DFT results

loss of F⁺ from gas-phase GeF3(NH2)⁺ leaving neutral GeF2(NH2) / ωB97M-V//ωB97X-D3(BJ) (remark: not checked against measurements) / D(0 K) 11.96 eV